DFT results

* amorphous SiO2 grafted with 4.1 Si-CH3 per nm², one impact of a neutral 25 eV Ar atom, normal incidence, aimed 0.1 Å from the middle of the widest gap between the top atoms, path passing 1.83 Å from O 1.7 Å below the top and 1.53 Å from O 2.5 Å below the top, slab at 0 K: RPBE molecular dynamics (remark: not checked against measurements; one trajectory, not a mean; a learned potential made the glass) largest depth attained by Ar along the inward normal from the uppermost host atom (negative above it) 3.07 Å, largest energy transferred to a single slab atom 4.10 eV
* bare W(110) slab, one impact of a neutral 50 eV Ar atom, incident angle 55° (0° = normal), undeflected path 1.26 Å from one W and 1.01 Å from a second, both in the topmost layer, sample at 0 K: r2SCAN molecular dynamics (remark: one trajectory, not a mean) largest depth attained by Ar along the inward normal from the uppermost host atom (negative above it) -1.17 Å, projectile–W distance of closest approach 1.58 Å, highest recoil energy among the slab's tungsten atoms 5.76 eV
* Si3N4(0001) (β phase, NH2 coverage: 6.0 nm⁻², NH coverage: 6.0 nm⁻²), one impact of a neutral 25 eV Ar atom, incident along the normal, aimed at a point 0.1 Å from the highest Si atom, on a line that passes 0.52 Å from H 0.9 Å above the top and 0.98 Å from N at the top, slab at 0 K: r2SCAN molecular dynamics (remark: one trajectory, not a mean) largest depth attained by Ar along the inward normal from the uppermost host atom (negative above it) 0.12 Å, projectile–H distance of closest approach 1.41 Å, projectile–N distance of closest approach 1.98 Å, projectile–Si distance of closest approach 1.88 Å, highest recoil energy among the slab's silicon atoms 1.28 eV, highest recoil energy among the slab's nitrogen atoms 4.52 eV
* H/Si(111) at 1 ML on top Si sites with 7.8 H atoms per nm² swapped for Cl, one impact of a neutral 25 eV Ar atom, along the normal, straight-in line passing 1.72 Å from Cl (z = +2.1 Å) and 1.72 Å from Si (z = 0), z from the top, slab at 0 K: RPBE molecular dynamics (remark: not checked against measurements; one trajectory, not a mean) largest depth attained by Ar along the inward normal from the uppermost host atom (negative above it) 2.37 Å, largest energy transferred to a single slab atom 4.09 eV
* (10-10) face of GaN with no adsorbed species, one impact of a neutral 15 eV Ar atom, impacting along the normal, in-plane distances 1.79 Å from the uppermost N and 1.80 Å from Ga 0.3 Å below the top, at 0 K: r2SCAN molecular dynamics (remark: one trajectory, not a mean) largest depth attained by Ar along the inward normal from the uppermost host atom (negative above it) -0.19 Å, projectile–Ga distance of closest approach 1.87 Å, projectile–N distance of closest approach 2.09 Å, highest recoil energy among the slab's gallium atoms 1.52 eV, highest recoil energy among the slab's nitrogen atoms 1.50 eV
* (100) face of MgO with no adsorbed species, one impact of a neutral 15 eV Ar atom, incident along the normal, aimed at a point 0.1 Å from the highest Mg atom, on a line that passes 0.10 Å from Mg at the top and 0.09 Å from O 2.1 Å below the top, slab at 0 K: r2SCAN molecular dynamics (remark: one trajectory, not a mean) largest depth attained by Ar along the inward normal from the uppermost host atom (negative above it) -1.16 Å, projectile–Mg distance of closest approach 1.63 Å, projectile–O distance of closest approach 2.41 Å
* rearranged form of bare monoclinic HfO2(001), one impact of a neutral 25 eV Ar atom, incident along the normal, on a line that passes 1.65 Å from O 0.1 Å below the top and 1.17 Å from O 1.7 Å below the top, slab at 0 K: r2SCAN molecular dynamics (remark: one trajectory, not a mean) largest depth attained by Ar along the inward normal from the uppermost host atom (negative above it) 1.67 Å, projectile–Hf distance of closest approach 2.21 Å, projectile–O distance of closest approach 1.82 Å
* monolayer hexagonal BN (h-BN), freestanding, one impact of a neutral 25 eV Ar atom, incident along the normal, aimed at a point 0.1 Å from the highest B atom, on a line that passes 0.10 Å from B at the top and 1.38 Å from N at the top, slab at 0 K: r2SCAN molecular dynamics (remark: one trajectory, not a mean) largest depth attained by Ar along the inward normal from the uppermost host atom (negative above it) -0.87 Å, projectile–B distance of closest approach 1.39 Å, projectile–N distance of closest approach 1.98 Å, highest recoil energy among the slab's boron atoms 5.27 eV, highest recoil energy among the slab's nitrogen atoms 3.55 eV